DFT results

With RPBE//r2SCAN+rVV10, we obtain for the reaction SiCl2(g) + Cl* → SiCl3* (insertion in a surface bond) at a surface Si atom that is rebonded to a step on Cl-covered Si(001)-2×1 with rebonded SB steps (4.73 nm² surface cell) (remark: not checked against measurements) an adsorption energy before reaction (negative if bound) of 0.38 eV and an energy of reaction, from isolated reactants to product of -0.79 eV.

With rev-vdW-DF2//r2SCAN+rVV10, we obtain for the etch step (*O)2SiF2 + H2O(g) → (*O)SiF2(OH) + *OH (H2O breaking the Si-O back bond; once the site has reacted with 1 HF) on α-cristobalite SiO₂(101) surface with a coverage of 4.9 F/nm² (1.63 nm² surface cell) (remark: not checked against measurements) a reactant adsorption energy (negative if bound) of -0.26 eV, a ΔE_rxn from isolated reactants to product of -0.02 eV and a reaction energy ΔE at the best site identified (product minus isolated reactants) of -0.28 eV.